Zr on Hf's site in monoclinic HfO2 (P21/c) (neutral) was studied in r²SCAN, where its distance from Zr to O (the 4th nearest O) equals 2.15 Å, its stretching force constant between Zr and O (the 4th nearest O) equals 3.7 eV/Å², its distance from Zr to O (the 5th nearest O) equals 2.18 Å, its stretching force constant between Zr and O (the 5th nearest O) equals 3.6 eV/Å², its distance from Zr to O (the 6th nearest O) equals 2.25 Å and its stretching force constant between Zr and O (the 6th nearest O) equals 1.7 eV/Å². Zr on Ga's site in β-Ga2O3 (C2/m) (octahedral Ga site, charge +1) was studied in GGA-PBEsol, where its distance from Zr to O (the 5th to 6th nearest O) equals 2.18 Å and its stretching force constant between Zr and O (the 5th to 6th nearest O) equals 3.4 eV/Å². monoclinic ZrO2 (P21/c) was studied in GGA-PBEsol, where its distance from Zr to O (the nearest O) equals 2.05 Å, its stretching force constant between Zr and O (the nearest O) equals 6.1 eV/Å², its distance from Zr to O (the 2nd nearest O) equals 2.06 Å, its stretching force constant between Zr and O (the 2nd nearest O) equals 5.7 eV/Å², its distance from Zr to O (the 3rd nearest O) equals 2.15 Å and its stretching force constant between Zr and O (the 3rd nearest O) equals 3.6 eV/Å².